Simulation summary

| Formula | Space group | Theory | Result |
|---|---|---|---|
| monoclinic PtNi5 | Cm, No. 8 | r2SCAN | DOS(EF) (with SOC) 1.20 per eV per atom; spin-orbit-corrected cohesive energy E_coh 4.64 eV atom⁻¹ |
| Sr6Mn3FeO14 | Amm2 | r²SCAN+U | spin polarization P of the electric current 100 % |
| triclinic Ag2S2O7 | P-1, No. 2 | r2SCAN | effective mass of holes at 13° to the b-axis 2.0 m0; hole mass 16° off the a-axis 2.2 m0; hole effective mass at 7 degrees from the direction perpendicular to the ab plane 19 m0 |
| cubic ThFr2I6 | Fm-3m, No. 225 | r²SCAN+rVV10 shifted to the HSE06 gap | direct-transition absorption onset at α = 10 × 10⁴ cm⁻¹ 4.20 eV; direct absorption coefficient at 589 nm 0.00 per μm; ideal solar cell efficiency for a 0.5 μm thick absorber with direct absorption only 0.0 % |
| Zr5Co2 | C2/c | r2SCAN | net spin moment 0.00 μB/atom |
| monoclinic HgBrF5 | C2/c, No. 15 | r²SCAN+rVV10 | ΔE_hull 35 meV/atom; cohesive energy Ec 2.18 eV atom⁻¹; calculated density 6.49 g/cm³; E_form (SOC) -1.216 eV atom⁻¹ |
| orthorhombic Bi2InRb2Cs | Ibam, No. 72 | r²SCAN+rVV10 | Vzz at the Cs nucleus -12.7 ×10²¹ V/m²; cesium electric field gradient (EFG) asymmetry parameter 0.12; modulus of the cesium nuclear quadrupole coupling e²Qq/h 1.05 MHz; highest zero-field quadrupole resonance frequency of the Cs nuclei 0.225 MHz; Vzz at the Rb nucleus -4.97 ×10²¹ V/m²; rubidium electric field gradient (EFG) asymmetry parameter 0.51 |
| monoclinic VIn2Cl2F2 | C2/m, No. 12 | r²SCAN+U+rVV10 | Vzz at the F nucleus 2.37 ×10²¹ V/m²; fluorine electric field gradient (EFG) asymmetry parameter 0.63 |
| Tl3YSc2Se6 | C2/m | r²SCAN+rVV10 | calculated smallest direct band-gap energy Eg,dir 1.44 eV; calculated band gap in the presence of spin-orbit coupling 0.92 eV |
| cubic ZrGd3O | Pm-3m, No. 221 | r2SCAN | average Bader volume of Gd 23.2 Å^3; average Bader volume of Zr 36.1 Å^3; average Bader volume of O 12.5 Å^3 |
| RbCeCoO4 | P21/m | HSE06 | calculated smallest direct band-gap energy Eg,dir 3.18 eV |
| InNbTe2 | P-6m2 | r²SCAN+rVV10 | N_5s(EF) of In in states/(eV·In atom) 0.14; N_5p(EF) of In in states/(eV·In atom) 0.31; N_4d(EF) of Nb in states/(eV·Nb atom) 1.01; N_5s(EF) of Te in states/(eV·Te atom) 0.012; N_5p(EF) of Te in states/(eV·Te atom) 0.19 |
| GeRuSe | Pmn21 | r2SCAN | electron band mass 0.83 m0 |
| monoclinic MoTm2O6 | C2/c, No. 15 | r²SCAN shifted to the HSE06 gap | long-wavelength index of refraction 2.14; ion-clamped dielectric constant 4.59; refractive index at a wavelength of 589 nm 2.21; birefringence in the long-wavelength limit 0.109; birefringence Δn at 589 nm 0.124; Abbe's number 24 |
| Zr4RhSi | P4/mcc | r2SCAN | (ρλ)_max (worst transport axis) 24.9 ×10⁻¹⁶ Ω m² |
| CuMnI4 | I-4 | r²SCAN+U+rVV10 | average Bader volume of Cu 15.7 Å^3; average Bader volume of Mn 16.0 Å^3; average Bader volume of I 44.8 Å^3 |